DFT results

Crystal	Space group	Case	Method	Remark	Result
hexagonal Y₃AuZn₂Al₃	P-62m	-	MACE-MPA-0 (machine-learned potential)	-	volume 21 Å³/atom
rhombohedral ZnInAsSe	R3m	Zn-site Cd, 1 in 7	r2SCAN+D4	-	substitution energy 0.0 eV
NbW3Mo8	Cmmm	(010) surface, 14.1 Å film	r²SCAN	-	density of states within about 0.2 eV of the Fermi level 0.687 states/eV per atom
tetragonal ordered In₀.₅Ga₀.₅As	P-4m2	neutral In-on-Ga antisite, 32-atom cell, from the pure elements	LDA	doubtful: it includes the strain energy of another functional's geometry	defect formation energy 0.1 eV
AcZn2VN4	I-42m	(100) surface, 8.0 Å film	GGA-PBEsol	-	ionization energy 5.2 eV
rhombohedral TiV₂C₂(11-20) slab	R-3m	5.9 Å film	r²SCAN	-	surface energy 3.4 J/m2
monoclinic Ti₈ZnSb₂	C2/m	-	HSE06	-	density of states within about 0.4 eV of the Fermi level 0.718 states/eV per atom
Na2Fe2OSe2	I4/mmm	(100) surface, 6.0 Å film	HSE06	-	net moment 1.1 μB/atom
trigonal Pt₃Bi₄Te₂	P31m	-	r²SCAN	-	energy of formation -0.3 eV/atom
Cu2ZrS3	C2/m	-	GGA-PBEsol	doubtful	hole mass (harmonic mean over directions) 0.663 m_e
tetragonal YPtAu₂	I-4m2	neutral Pt interstitial, 36-atom cell, from the pure elements	r2SCAN-L	doubtful: it includes the strain energy of another functional's geometry	defect formation energy 2.5 eV
orthorhombic VTa₂C₂	Immm	-	GGA-PBEsol	-	density of states within about 0.4 eV of the Fermi level 0.466 states/eV per atom
orthorhombic Tl₃ClBr₂(010) slab	Immm	13.0 Å film	r2SCAN+rVV10	-	surface energy 0.2 J/m2
rhombohedral Sc₄Ru₂PdGa(11-20) slab	R-3m	4.5 Å film	r²SCAN	-	surface energy 1.5 J/m2
monoclinic SrGeSe₃(001) slab	C2/m	18.8 Å film	MS-B86bl	-	electron affinity 3.3 eV
cubic Pd₇Te	Fm-3m	neutral Pd-on-Te antisite, 32-atom cell	GGA-PBEsol	-	density of states within about 0.4 eV of the Fermi level 1.364 states/eV per atom